Q: What does DFT (LDA) give for SbFeO<sub>2</sub>F<sub>2</sub> [#15] (pressure: 8 GPa)?
A: The magnetic moment is 0.00 μB per atom.

Task: estimate the HSE06@PBE result for Cs2HF [R-3m] (+1.2% uniaxial strain along [0001]).
Answer: theoretical band gap 4.15 eV